[SOGGA] Ge₇Si in P2₁/m, P_Si defect, substitution level 1/6: computed energy gap between occupied and unoccupied states = 0.000 eV
[r²SCAN] stannite Cu2CdSiTe4 in I-42m, Mo substituting for Cu, 1 in 8 (remark: doubtful: the moment doesn't fit the electron count, so bands are partly filled on this k-mesh): computed energy gap between occupied and unoccupied states = 0.000 eV
[r2SCAN+rVV10] AcPtI, v_Pt× defect in a sheet, supercell size: 24 atoms: computed energy gap between occupied and unoccupied states = 0.040 eV
[HSE06] InSiTe₃ in P-31m, Al_Te defect, substitution level 1/18: computed energy gap between occupied and unoccupied states = 0.000 eV